Computed values

With PET-OMat-S (machine-learned potential), we obtain for Ir3 Mo1 Nb4 (space group I4/mmm) a volume of 16.6 Å³/atom.
With optB86b-vdW+SOC, we obtain for MnCoZrSi2 (space group I-4m2) a density of states within about 0.2 eV of the Fermi level of 0.987 states/eV per atom, a largest spin moment on one atom of 1.365 μB and a largest orbital moment on one atom, in size of 0.021 μB.
Calculations on Cu6 In1 Pt1 (space group P-6m2) (at 10 gigapascals) with BEEF-vdW yield a density of states within about 0.2 eV of the Fermi level of 0.334 states/eV per atom.
With HSE06, we obtain for Hf6SiAs2 (space group P3) a theoretical band gap of 0.00 eV.